Calculations on CaPt6B4 [P-3m1] with DFT-r2SCAN yield an ε2^inter(3 eV) of 9.4 and an ε2^inter(5 eV) of 7.1.

Calculations on ScMgRh2 [Fm-3m] with DFT-r2SCAN yield an ε2^inter(3 eV) of 7.6 and an ε2^inter(5 eV) of 10.

Calculations on Ca3AuSn3Ge2 [P-62m] with DFT-r2SCAN yield an ε2^inter(0.5 eV) of 59, an ε2^inter(0.75 eV) of 44, an ε2^inter(1 eV) of 35, an ε2^inter(1.25 eV) of 28, an ε2^inter(1.5 eV) of 23 and an ε2^inter(2 eV) of 21.

With DFT-r2SCAN, we obtain for Hf3AuN [Cmcm] an ε2^inter(3 eV) of 10 and an ε2^inter(5 eV) of 7.0.